DFT results

1. orthorhombic Ba₂PtSb₃ [#69]: r2SCAN+rVV10 electrons per atom (filled shells, Sb 5p) 3.9, band centre from the Fermi level (filled shells, Sb 5p) -2.67 eV
2. Y2MnIr3P4 [P-4m2]: r²SCAN bulk modulus 163 GPa
3. monoclinic CaY₃As₄ [#13]: r2SCAN+rVV10 volume 24.9 Å³ per atom
4. orthorhombic Ca₆GeSi₂ [#71]: r²SCAN mean Bader basin volume (Ca) 17.6 Å³, mean Bader basin volume (Ge) 54.7 Å³, mean Bader basin volume (Si) 40.4 Å³
5. orthorhombic Pt₃Ge [#74]: r²SCAN mean Bader charge (Pt) -0.30 e, mean Bader charge (Ge) 0.91 e
6. Y4PdGa12 [Im-3m]: r²SCAN colour CIELAB (L*) 83, colour CIELAB (a*) 0.00, colour CIELAB (b*) -2, colour CIELAB (C*) 2
7. monoclinic KBa₂LaS₄ [#10]: r2SCAN+rVV10 electron mass (along [101]) 0.37 m_e, electron mass (along b) 0.37 m_e, electron mass (along [10−1]) 2.9 m_e
8. monoclinic Cu₂PuBr₈ [#12]: r2SCAN+U+rVV10 theoretical least direct gap 0.63 eV